Calculated properties

Q: What does r2SCAN + T-matrix and Boltzmann transport give for the H$_{\mathrm{Se}}$ defect in zinc blende ZnSe (q = +1, H relaxed off-site, no electron–phonon scattering, defect density 1e20 cm⁻³) (remark: this method missed its lab check on dopants that give free carriers; the defect's scattering is probably a little low)?
A: The lattice thermal conductivity κ$_{L}$ at 200 K is 13.2 W/(m K), the lattice thermal conductivity κ$_{L}$ at 400 K is 7.88 W/(m K) and the lattice thermal conductivity κ$_{L}$ at 600 K is 5.58 W/(m K).

Task: estimate the HSE06 (partly with r2SCAN force constants) + T-matrix and Boltzmann transport result for the W$_{\mathrm{Ga}}$ defect in monoclinic gallia (octahedrally coordinated Ga site, +2 charge state, 1 unpaired electron, free-carrier scattering excluded, defect density 1×10²⁰ /cm³, average over crystal directions) (remark: the same calculation in r2SCAN missed its lab check on dopants that give free carriers; the defect's scattering is probably a little low; leaves out scattering by the defect's spin or reorientation).
Answer: lattice thermal conductivity κ$_{L}$ at 200 K 19.3 W/(m K), lattice thermal conductivity κ$_{L}$ at 400 K 9.83 W/(m K) and lattice thermal conductivity κ$_{L}$ at 600 K 6.75 W/(m K)

Task: estimate the PBEsol (partly with r2SCAN force constants) + T-matrix and Boltzmann transport result for the Pd$_{\mathrm{Ga}}$ defect in wurtzite gallium(III) nitride (charge state 0, 3 unpaired spins, defect concentration 1e20 cm⁻³, isotropic average) (remark: the same calculation in r2SCAN missed its lab check; leaves out scattering by the defect's spin or reorientation).
Answer: lattice thermal conductivity κ$_{L}$ at 200 K 170 W/(m K), lattice thermal conductivity κ$_{L}$ at 400 K 90.5 W/(m K) and lattice thermal conductivity κ$_{L}$ at 600 K 63.8 W/(m K)

Q: What does PBEsol (partly with r2SCAN force constants) + T-matrix and Boltzmann transport give for F on C's site in 3C-SiC (F-43m) (charge +2, 1 unpaired electron, no free-carrier scattering, 1e20 defects/cm³) (remark: the same calculation in r2SCAN missed its lab check on dopants that give free carriers; the defect's scattering is probably a little low; leaves out scattering by the defect's spin or reorientation; may not be converged in the phonon mesh; from a small supercell, whose images affect the defect strongly; rough, as an atom is too loosely held to be harmonic)?
A: The lattice thermal conductivity κ$_{L}$ at 200 K is 231 W/(m K), the lattice thermal conductivity κ$_{L}$ at 400 K is 152 W/(m K) and the lattice thermal conductivity κ$_{L}$ at 600 K is 113 W/(m K).